When HBr on an otherwise clean Ta(110) surface (adsorbed as the whole molecule, 0.81 per square nanometre) is calculated with RPBE (remark: the same calculation in r2SCAN+rVV10 missed its lab check; at best metastable, as a reacted form is lower in r2SCAN+rVV10), the adsorption energy (negative if bound) is 0.01 eV.
When NH₂/β-Si₃N₄(0001) (clean surface) (adsorbed as the whole molecule, 0.67 per square nanometre) is calculated with rev-vdW-DF2//r2SCAN+rVV10 (remark: not checked against measurements; the surface is metastable, as it has a lower form), the adsorption energy (negative if bound) is -3.41 eV.